First-principles data

Sulfur replacing oxygen complexed with sulfur replacing oxygen in monoclinic HfO2 was studied in r²SCAN (remark: a level of S_O–S_O may be missing), where its binding energy (positive if they attract) (S_O(+2) + S_O(+2) → S_O–S_O(+4)) equals 0.33 eV, its binding energy (positive if they attract) (S_O(0) + S_O(+2) → S_O–S_O(+2)) equals 1.43 eV, its binding energy (positive if they attract) (S_O(0) + S_O(0) → S_O–S_O(0)) equals 0.45 eV and its binding energy (positive if they attract) (S_O(-1) + S_O(0) → S_O–S_O(-1)) equals 0.50 eV.
Boron replacing silicon complexed with a hydrogen interstitial defect in α-quartz SiO2 (P3_221, No. 154) was studied in PBE0, where its binding energy (positive if they attract) (B_Si(0) + H_i(+1) → B_Si–H_i(+1)) equals 0.48 eV and its binding energy (positive if they attract) (B_Si(-1) + H_i(+1) → B_Si–H_i(0)) equals 2.28 eV.
Within r²SCAN, calcium replacing zirconium complexed with titanium replacing zirconium in monoclinic ZrO2 (P2_1/c, No. 14) is found to have a binding energy (positive if they attract) (Ca_Zr(-2) + Ti_Zr(0) → Ca_Zr–Ti_Zr(-2)) of 0.29 eV and a binding energy (positive if they attract) (Ca_Zr(-2) + Ti_Zr(-1) → Ca_Zr–Ti_Zr(-3)) of -0.25 eV.